As measured, N1 Ni4 (Pm-3m) has a = 3.72 Å (cubic, Fe4N type). N1 Ni4 (Pm-3m) was studied in PBE, where its cell parameter a equals 3.730 Å, its ρ equals 7.959 g/cm³ and its average nearest-neighbor distance equals 2.020 Å.
Na2NbNO6 (R32) was studied in PBEsol, where its cell parameter a equals 5.580 Å, its unit-cell edge length c equals 16.09 Å, its ρ equals 2.858 g/cm³ and its average nearest-neighbor distance equals 1.674 Å.
Within PBE, Ag2 Ge1 Pb1 Se4 (I-4) is found to have a cell parameter a of 6.137 Å, a unit-cell edge length c of 12.60 Å, a ρ of 5.678 g/cm³ and an average nearest-neighbor distance of 2.558 Å.
Co2 Ni3 Si10 (I4/mmm) ((001)-plane biaxial strain: -2.25%) was studied in PBEsol, where its cell parameter a equals 3.691 Å, its unit-cell edge length c equals 27.41 Å, its ρ equals 5.112 g/cm³, its average nearest-neighbor distance equals 2.285 Å, its min. Si–1NN distance equals 2.274 Å and its distance from Si to its farthest first-shell neighbor equals 2.783 Å.
Ge2 Te5 Ti2 (P-3m1) (ε_[11-20] = +3%, uniaxial) was studied in rev-vdW-DF2, where its cell parameter a equals 3.827 Å, its unit-cell edge length c equals 18.27 Å, its ρ equals 6.204 g/cm³, its average nearest-neighbor distance equals 2.822 Å, its min. Ge–1NN distance equals 2.920 Å and its distance from Ge to its farthest first-shell neighbor equals 3.254 Å.
Cu1 F4 Fe1 Li1 (P4$_{1}$22) was studied in PBE+U, where its cell parameter a equals 6.508 Å and its unit-cell edge length c equals 8.748 Å.
Within LDA, Bi1 Ca2 O6 Ta1 (I4/m) (under an applied pressure of 2 GPa) is found to have a cell parameter a of 5.666 Å, a unit-cell edge length c of 8.319 Å, a ρ of 7.039 g/cm³, an average nearest-neighbor distance of 2.082 Å, a min. O–1NN distance of 1.944 Å and a distance from O to its farthest first-shell neighbor of 1.969 Å.
Within PBEsol, ordered Ge$_{0.1}$Si$_{0.9}$ (I-4) is found to have a cell parameter a of 8.621 Å, a unit-cell edge length c of 5.453 Å, a ρ of 2.667 g/cm³, an average nearest-neighbor distance of 2.356 Å, a min. Si–1NN distance of 2.351 Å and a distance from Si to its farthest first-shell neighbor of 2.396 Å.